Computed values

With LDA, we obtain for In2GeTe (I-42d) (compare: mixture) a volume V calculated within the local density approximation (LDA) of 31.19 Å^3/atom and a LDA-calculated formation enthalpy ΔH_f at 0 K of -0.104 eV per atom. Calculations on the (211) surface plane of CaPt4Ga2 (P4_2/mnm) with r²SCAN yield a surface energy of 1.34 J/m2. Calculations on a v_F center in matlockite-type lead fluorobromide with the study of a defect in HSE06 (on r2SCAN+rVV10's structures) yield a HSE06 defect acceptor level above the VBM of 2.97 eV, a depth of the deepest anion vacancy level from the nearest band edge (HSE06) of 0.54 eV and a HSE06 donor ionization energy of 0.54 eV. With r2SCAN+rVV10, we obtain for GaSiO3 (P21) a B_0 of 31 GPa. Calculations on Sc2OsRh (Fm-3m) with PBEsol yield a formation enthalpy of -0.67 eV per atom. Calculations on NaBiTi2O6 (R3) with r²SCAN yield a B_0 of 120 GPa. Calculations on ZrGe2O6 (Pbcn) with r²SCAN yield a B_0 of 231 GPa. Calculations on Sc2CuSi (P21/m) (face: (0 1 0)) with r²SCAN yield a (010) surface energy (lowest-energy termination) of 1.60 J/m2. With r²SCAN, we obtain for the (101) surface plane of Ag3P2O7 (Imma) (remark: may be polar) a surface energy of 0.39 J/m2. With r²SCAN, we obtain for Co5Ga3 (Cmmm) a largest local moment of 2.21 μB, a J_s of 0.76 T, a magnitude of the spin polarisation P at the Fermi energy of 43 % and an energy by which FM order is favored over the best competing order of 39 meV per magnetic atom. Calculations on the (110) surface of TaSn (P213) with r²SCAN yield a work function Φ of 4.58 eV. With r2SCAN+rVV10, we obtain for a neutral Ta vacancy in Cs2TaNiSe4 (C2/c) (Ta-rich) an E_f of 4.41 eV.